r²SCAN gives tetragonal CCa$_{2}$InIr [P4/mmm] a density of states at the Fermi level with spin-orbit coupling of 0.23 per eV per atom.

r2SCAN+rVV10 predicts that monoclinic Hf$_{2}$MnSe$_{6}$Tl$_{3}$ [C2/m] has a density of states at the Fermi level with spin-orbit coupling of 0.34 per eV per atom.

r²SCAN gives orthorhombic La$_{2}$Rh$_{4}$Sb$_{3}$ [Cmce] a density of states at the Fermi level with spin-orbit coupling of 0.62 per eV per atom.

r²SCAN gives rhombohedral AgAlAu$_{4}$Mg$_{2}$ [R$\bar{3}$m] a density of states at the Fermi level with spin-orbit coupling of 0.26 per eV per atom.

r²SCAN predicts that MnPtSi [Pnma] has a density of states at the Fermi level with spin-orbit coupling of 0.41 per eV per atom and a cohesive energy including spin-orbit coupling of 5.00 eV/atom.

r²SCAN predicts that monoclinic In$_{6}$Sn$_{2}$Zn [C2/m] has a density of states at the Fermi level with spin-orbit coupling of 0.42 per eV per atom.

r²SCAN gives La2Rh3PtGa4 [P-4m2] a density of states at the Fermi level with spin-orbit coupling of 0.51 per eV per atom.

r²SCAN predicts that tetragonal Hf$_{2}$NbRh [P4/mmm] has a density of states at the Fermi level with spin-orbit coupling of 1.03 per eV per atom and a cohesive energy including spin-orbit coupling of 6.32 eV/atom.